Calculated properties

[r2SCAN+rVV10 shifted to the HSE06 gap] UFr₄Se₄ (I4̄2m): ordinary index n_o at 589 nm (E ⊥ c) = 1.97, refractive index n_c at 589 nm = 1.98
[r2SCAN+U] CrCuKF₆ (Pnma): size of the Cu NMR quadrupolar coupling C_Q = 138 MHz, highest zero-field quadrupole resonance frequency of the Cu nuclei = 70.2 MHz, Cr-site V_zz = 3.61 ×10²¹ V/m², quadrupole asymmetry parameter for chromium = 0.17, size of the Cr NMR quadrupolar coupling C_Q = 13.1 MHz, highest zero-field quadrupole resonance frequency of the Cr nuclei = 6.57 MHz
[r2SCAN] VFe2Rh (P4/mmm): local magnetic moment on V = -1.77 μ_B, local magnetic moment on Fe = 2.79 μ_B, local magnetic moment on Rh = 0.39 μ_B
[r2SCAN] SrRh2Zn2 (I4/mmm): volume-normalized absorption cross section of a small nanosphere in water (400–700 nm) = 16 μm²/μm³, volume-normalized absorption cross section of a small nanosphere in water (700–1350 nm) = 5.2 μm²/μm³
[r2SCAN+U] TaZrMnO₆ (P4₂nm): electron effective mass m_n* (density of states) = 16 m0, CB effective density of states at 300 K = 1.5e+21 per cm³, energy offset of the next same-spin conduction band = 0.00 eV, valence-band hole effective mass = 4.9 m0, hole density-of-states effective mass = 10 m0, valence band effective density of states N_v at 300 K = 8e+20 per cm³
[r2SCAN+rVV10] C₃₂H₃₂N₂O₄Zn (C2): formation energy = -0.13 eV per atom
[r2SCAN+rVV10] Y2NBr2Cl (C2/m): average electron effective mass = 1.30 m0
[r2SCAN] Zn₅PtIr (P4/mmm): Im ε_inter at ħω = 0.5 eV = 60, Im ε_inter at ħω = 0.75 eV = 39, Im ε_inter at ħω = 1 eV = 26, Im ε_inter at ħω = 1.25 eV = 20, Im ε_inter at ħω = 1.5 eV = 17, Im ε_inter at ħω = 2 eV = 18
[r2SCAN] Sr2ZnN2 (I4/mmm): shear modulus G = 37.9 GPa, E-modulus = 96.9 GPa, Poisson's ratio σ = 0.28, crystallographic density D_x = 4.70 g/cm^3, B = 71.5 GPa, universal elastic anisotropy index = 0.97
[r2SCAN+rVV10] IrPdSe₆ (P1̄): formation energy = -0.25 eV per atom
[r2SCAN] CoNb4S8 (P63/mmc): DOS at E_F = 0.32 per eV per atom
[r2SCAN+rVV10] IrLa₆P₂S₃ (C2/m): real part of the dielectric constant at a wavelength of 633 nm = 6.9, dielectric loss factor ε″ at 633 nm wavelength = 2.1
[HSE06] CuRbCl₃ (P6₃/mmc): calculated E_g (direct) = 1.96 eV
[r2SCAN] CuPd₂Mo (P4/mmm): size of the Pd NMR quadrupolar coupling C_Q = 11.5 MHz, highest zero-field quadrupole resonance frequency of the Pd nuclei = 3.44 MHz, Cu-site V_zz = 1.20 ×10²¹ V/m², quadrupole asymmetry parameter for copper = 0.00, size of the Cu NMR quadrupolar coupling C_Q = 6.40 MHz, highest zero-field quadrupole resonance frequency of the Cu nuclei = 3.20 MHz
[r2SCAN] Fe₁₀Cr₂Y (Immm): minimum Cr–Cr interatomic distance = 2.22 Å, minimum Fe–Fe interatomic distance = 2.41 Å, nearest-neighbour Y–Fe distance = 2.98 Å
[r2SCAN] V6Cr5Ni (Immm): V 3d orbital occupancy per atom = 3.9, occupied V 3d band center relative to the Fermi level = -1.71 eV, Cr 3d orbital occupancy per atom = 5.2, occupied Cr 3d band center relative to the Fermi level = -1.70 eV, Ni 3d orbital occupancy per atom = 8.7, occupied Ni 3d band center relative to the Fermi level = -2.74 eV
[r2SCAN] InZrSc₂N (P4/mmm): volume-normalized absorption cross section of a small nanosphere in water (400–700 nm) = 12 μm²/μm³, volume-normalized absorption cross section of a small nanosphere in water (700–1350 nm) = 4.2 μm²/μm³
[r2SCAN] PtVTa₂ (Ama2): mean combined spin moment of each V atom and the polarization it induces = 0.99 μ_B
[r2SCAN] Au₂Ir₄B₃ (Amm2): reflectance at 450 nm = 49 %, reflectance at 550 nm = 50 %, reflectance at 633 nm = 49 %, reflectance at 650 nm = 50 %
[r2SCAN] PrSF (P4/nmm): hole effective mass m_h* in the (001) plane = 0.48 m0, effective hole mass along the crystallographic c axis = 4.9 m0
[r2SCAN] Pd₈Sb₃ (R3̄c): real part of the dielectric constant at a wavelength of 633 nm = -5.8, dielectric loss factor ε″ at 633 nm wavelength = 18
[r2SCAN] AlFeMnCr (R3m): Im ε_inter at ħω = 3 eV = 18, Im ε_inter at ħω = 5 eV = 7.6
[r2SCAN] Mn₂Cr₃V₃ (Pmmm): ρλ figure of merit along the worst transport axis = 16.2 ×10⁻¹⁶ Ω m², current spin polarization = -2 %
[r2SCAN+rVV10] ZnBaS₂ (Pnma): shear modulus G = 21.1 GPa, E-modulus = 55.2 GPa, Poisson's ratio σ = 0.31, crystallographic density D_x = 4.31 g/cm^3, B = 47.7 GPa, universal elastic anisotropy index = 0.79